Q: What does r2SCAN give for a dilute Bi solute in C40 TiSi2 (P6222)?
A: The Si-site substitutional solution enthalpy of Bi is 2.19 eV, the solution energy of Bi on the Si site at saturation is 2.19 eV, the misfit volume of substitutional bismuth on the silicon sublattice is 14.2 Å^3 and the Bi_Si–vacancy binding energy is 1.02 eV.

Task: estimate the r2SCAN result for Bi in dilute solid solution in MnP-type PdSi.
Answer: Si-site substitutional solution enthalpy of Bi 1.84 eV, solution energy of Bi on the Si site at saturation 1.84 eV, misfit volume of substitutional bismuth on the silicon sublattice 14.3 Å^3 and Bi_Si–vacancy binding energy 0.51 eV